Calculated properties

DFT-PBEsol predicts that the hafnium titanium oxide Hf3TiO8 (P-43m) has a Poisson's ratio (Hill) of 0.391, a longitudinal wave velocity of the polycrystalline aggregate of 5.814 km/s, a transverse acoustic velocity vT in polycrystalline form of 2.462 km/s and a Debye temperature ΘD from the average sound velocity of 378.4 K.
r²SCAN+rVV10 predicts that the calcium rhenium oxide CaRe2O8 (P-3m1) has a calculated minimum vertical band gap of 4.431 eV.
DFT-r2SCAN predicts that the silver barium thallium iodide AgBa2TlI6 (R3) has a ΔHf of -1.55 eV per atom.
DFT-HSE06 predicts that the barium yttrium lutetium oxide Ba2YLuO5 (P1) has a max. Γ phonon freq. (computed cell) of 652.6 cm^-1 and a ΔH_mix relative to Ba2Lu2O5 (Ima2) and Ba2Y2O5 (Ima2) of 0.002 meV atom⁻¹.